First-principles data

A Zn atom (bonded to 4 O; 2.68 Å from the defect) at interstitial H (charge -1; as a hydroxyl; nearest metals Ga at 2.4 Å, In at 2.5 Å, Zn at 2.7 Å, In at 2.9 Å and In at 3.0 Å) in underdense amorphous InGaZnO4 of density 4.75 g/cm³ was studied in DFT-r2SCAN (remark: not checked against measurements; a learned potential made the glass; metals trap two of the electrons, and in HSE06 such forms are almost never as stable as charge +1; without the cell's charged background, about 0.2 eV higher per unit of positive charge; with the core hole its sign may differ), where its initial-state Zn 1s binding energy relative to the average for zinc in the defect-free film equals -0.29 eV and its ΔE_B(Zn 1s, initial state) with respect to the same site in the defect-free cell equals -0.43 eV.
A Zn atom (neighbours O at 1.94, 1.96 and 2.09 Å; H at 1.75 Å; nearest metal In at 3.02 Å; 1.75 Å from the defect) at an O vacancy holding one H (charge +1; as H on metal; the missing O was bonded to 1 In and 2 Zn; nearest metals Zn at 1.8 Å, In at 2.0 Å, Zn at 3.0 Å, Zn at 3.1 Å and Ga at 3.1 Å) in amorphous In-Ga-Zn oxide (In:Ga:Zn = 1:1:4) was studied in DFT-r2SCAN (remark: not checked against measurements; a learned potential made the glass; without the cell's charged background, about 0.2 eV higher per unit of positive charge; with the core hole its sign may differ), where its initial-state Zn 1s binding energy relative to the average for zinc in the defect-free film equals 0.58 eV and its ΔE_B(Zn 1s, initial state) with respect to the same site in the defect-free cell equals 0.77 eV.